Crystal  Space group  Method  Remark  Result
SnSi7C8  P3m1, trigonal  SevenNet-l3i5 (machine-learned potential)  -  elastic stiffness c44 99.34 GPa; ν (Hill average) 0.259; Vickers hardness (empirical model) 17.53 GPa; polycrystalline longitudinal elastic wave velocity v_l 9.676 km/s; transverse acoustic velocity v_T in polycrystalline form 5.517 km/s; Debye temperature (elastic) 816.1 K
B2 AuLu  Pm-3m, cubic  PBEsol  -  elastic stiffness c44 45.90 GPa; ν (Hill average) 0.335; polycrystalline longitudinal elastic wave velocity v_l 3.312 km/s; transverse acoustic velocity v_T in polycrystalline form 1.651 km/s; Debye temperature (elastic) 200.3 K
MoFeCdAl9  P-6m2, hexagonal  PET-OMat-S (machine-learned potential)  -  elastic stiffness c44 16.03 GPa; ν (Hill average) 0.366; polycrystalline longitudinal elastic wave velocity v_l 4.404 km/s; transverse acoustic velocity v_T in polycrystalline form 2.023 km/s; Debye temperature (elastic) 264.7 K
InGaSb2  P3m1, trigonal  PBEsol  doubtful  elastic stiffness c44 19.59 GPa; ν (Hill average) 0.276; Vickers hardness (empirical model) 3.644 GPa; polycrystalline longitudinal elastic wave velocity v_l 3.724 km/s; transverse acoustic velocity v_T in polycrystalline form 2.071 km/s; Debye temperature (elastic) 217.2 K